Simulation summary

Tb8P2Se7 [P-31m, trigonal] / r2SCAN meta-GGA / formation energy per atom -2.13 eV atom⁻¹
ScTaCo2Bi2 [I-42d, tetragonal] / DFT (PBEsol) / formation energy per atom -0.32 eV atom⁻¹
MnGe2O6 [P42/mnm] / r2SCAN meta-GGA / formation energy per atom -1.88 eV atom⁻¹
Ti5O9(SO3) [P-1] / HSE06 hybrid DFT / formation energy per atom -2.79 eV atom⁻¹